{"formula": "CaY2HfP4", "sg": "P2/m", "case": "Sc substituting for Hf, 1 in 4", "xc": "vdW-DF-cx", "density of states N(E) averaged over approximately EF ± 0.4 eV [states/eV per atom]": 0.221}
{"formula": "MnCo2Se6", "sg": "C2/m", "case": "sheet, 1 layer", "xc": "LDA", "calculated band gap Eg [eV]": 0.00}
{"formula": "La6As2P3S", "sg": "C2/m", "case": "neutral As vacancy, 36-atom cell, from the pure elements", "xc": "PBEsol", "defect formation energy [eV]": 3.30}
{"formula": "ThNa2F6", "sg": "P321, No. 150", "xc": "r2SCAN", "calculated widest DOS gap near the Fermi level EF [eV]": 7.347, "calculated E_LUMO − E_HOMO [eV]": 7.347}
{"formula": "RuGeSi", "sg": "P4/nmm", "case": "(001) surface, 5.4 Å film", "xc": "PBEsol+DMFT", "largest persistent d-electron local moment in the paramagnet [μ_B]": 0.062, "max. d-shell μ_inst [μ_B]": 1.417, "quasiparticle mass enhancement": 1.060}
{"formula": "SnCoRhTi", "sg": "F-43m, No. 216", "xc": "HISS", "remark": "not the ground state", "net spin moment [μ_B/atom]": 0.50}
{"formula": "GaAu2MgBa", "sg": "I-4m2, No. 119", "case": "Ag_Au defect, 1 in every 10 substituted", "xc": "AM05", "density of states N(E) averaged over approximately EF ± 0.4 eV [states/eV per atom]": 0.517}
{"formula": "Al3Ga5Se4S4", "sg": "P3m1, No. 156", "case": "P_S defect (site 1 of 4), 1 in every 12 substituted", "xc": "r2SCAN+rVV10", "remark": "doubtful: it includes the strain energy of another functional's geometry", "substitution energy E_sub [eV]": 2.10}
{"formula": "Ca3AuIn3Ge2", "sg": "P31m", "case": "neutral Au-on-Ge antisite, 27-atom cell", "xc": "PBEsol", "density of states N(E) averaged over approximately EF ± 0.4 eV [states/eV per atom]": 0.289}
{"formula": "LaHBr2", "sg": "P63/mmc, No. 194", "case": "nanosheet, 2-layer-thick film", "xc": "HSE06+D3", "calculated band gap Eg [eV]": 5.11}
{"formula": "Al2In3AsSb4", "sg": "I-4m2, No. 119", "case": "P_As defect, 1 in every 5 substituted", "xc": "PBEsol", "calculated E_LUMO − E_HOMO [eV]": 0.020}
{"formula": "SrO2 (strontium peroxide)", "sg": "Cmcm, No. 63", "case": "Rb_Sr defect, 1 in every 12 substituted", "xc": "PBE0", "calculated widest DOS gap near the Fermi level EF [eV]": 2.826, "calculated E_LUMO − E_HOMO [eV]": 2.306, "total magnetic moment per cell [μ_B]": 1, "maximum site-projected spin moment [μ_B]": 0.343}